Simulation summary

crystal  symmetry  functional  remark  orientationally averaged effective hole mass (harmonic average) [m_e]
SrCsICl2  P4mm  DFT-PBE  doubtful  2.047